Computed values

With r2SCAN, we obtain for ScIrZn₂ [Pmmn] a CIELAB lightness L* of 77, an a* (CIELAB colour) of -3, a CIELAB b* of -2 and a CIELAB chroma of 3.

Calculations on CuAuZn₂ [I4̄m2] with r2SCAN yield a CIELAB lightness L* of 88, an a* (CIELAB colour) of 1, a CIELAB b* of 7 and a CIELAB chroma of 7.

With r2SCAN, we obtain for La₂Au₃Ga₄Sn [P4̄m2] a CIELAB lightness L* of 79, an a* (CIELAB colour) of 2, a CIELAB b* of 1 and a CIELAB chroma of 2.

With r2SCAN, we obtain for Y₃ZnGa₃Ge₂ [P6̄2m] a CIELAB lightness L* of 79, an a* (CIELAB colour) of 0.00, a CIELAB b* of -4 and a CIELAB chroma of 4.

With r2SCAN, we obtain for Ni₂InGa [P4/mmm] a CIELAB lightness L* of 75, an a* (CIELAB colour) of -3, a CIELAB b* of 10 and a CIELAB chroma of 10.

With r2SCAN, we obtain for Ca₂Zn₇In [P4̄m2] a CIELAB lightness L* of 86, an a* (CIELAB colour) of -6, a CIELAB b* of 11 and a CIELAB chroma of 13.

With r2SCAN, we obtain for Nb₆Mo [C2/m] a CIELAB lightness L* of 81, an a* (CIELAB colour) of 2, a CIELAB b* of -1 and a CIELAB chroma of 2.

With r2SCAN, we obtain for Y3Mg3Ir2Ga [P-62m] a CIELAB lightness L* of 81, an a* (CIELAB colour) of 1, a CIELAB b* of 0.00 and a CIELAB chroma of 1.

Calculations on Sr₂Pt₆SiAs [R3̄m] with r2SCAN yield a CIELAB lightness L* of 75, an a* (CIELAB colour) of 0.00, a CIELAB b* of 0.00 and a CIELAB chroma of 0.00.

With r2SCAN, we obtain for Hf₂Pd₃Cu₂ [C2/m] a CIELAB lightness L* of 75, an a* (CIELAB colour) of 4, a CIELAB b* of 1 and a CIELAB chroma of 4.

Calculations on CaPt2Ga [R-3m] with r2SCAN yield a CIELAB lightness L* of 80, an a* (CIELAB colour) of 2, a CIELAB b* of 4 and a CIELAB chroma of 4.

With r2SCAN, we obtain for Li₂CaSi [Pmmn] a CIELAB lightness L* of 75, an a* (CIELAB colour) of -4, a CIELAB b* of 1 and a CIELAB chroma of 4.

Calculations on Ta2GaC MAX phase [P63/mmc] with r2SCAN yield a CIELAB lightness L* of 73, an a* (CIELAB colour) of 2, a CIELAB b* of -1 and a CIELAB chroma of 3.

Calculations on Sr₂Pd₄P₃ [I4̄m2] with r2SCAN yield a CIELAB lightness L* of 71, an a* (CIELAB colour) of 5, a CIELAB b* of 7 and a CIELAB chroma of 9.

With r2SCAN, we obtain for CaYAu₅Ga₂ [P4/mmm] a CIELAB lightness L* of 83, an a* (CIELAB colour) of 0.00, a CIELAB b* of 0.00 and a CIELAB chroma of 0.00.

With r2SCAN, we obtain for Hf₂PdCu₃Al₂ [P4̄m2] a CIELAB lightness L* of 73, an a* (CIELAB colour) of 4, a CIELAB b* of 10 and a CIELAB chroma of 11.